Q: What does PBEsol give for In substituting for Ga (site 2 of 2) in ScGa2AlO6 [R3] (1 in 8)?
A: The ΔE_sub is 1.2 eV.

Q: What does SevenNet-l3i5 (machine-learned potential) give for a Ga-on-Si substitution (Ga_Si) in SiGe₁₁ [P3m1] (1 in 4)?
A: The ΔE_sub is 0.1 eV.

Task: estimate the r2SCAN result for a Li-on-Ni substitution (Li_Ni) in Al₄NiPt₃ [R3] (1 in 4).
Answer: ΔE_sub 0.1 eV

Task: estimate the PBEsol result for an Al-on-Fe substitution (Al_Fe) in FeBi₂ScO₆ [R3] (1 in 4) (remark: not the ground state).
Answer: ΔE_sub -4.6 eV